Simulation summary

N12 predicts that AlW<sub>2</sub>C (P6<sub>3</sub>/mmc) has a formation energy per atom of -0.09 eV per atom.

DFT-PBEsol predicts that Ga<sub>3</sub>IrZr<sub>2</sub> (R-3m) has a formation energy per atom of -0.68 eV per atom.